According to MACE-MPA-0 (machine-learned potential), Mo4N4Nb in I4/m, #87 has a bulk modulus of 308 GPa.
According to rVV10, GaMn4V3 in Pmmm, #47 (remark: doubtful) has a bulk modulus of 205 GPa.
At the DFT-PBEsol level, AuPd6Pt in P4/mmm, #123 shows a bulk modulus of 211 GPa.
According to DFT-r2SCAN, GeHfPt in P63mc, #186 has a bulk modulus of 154 GPa.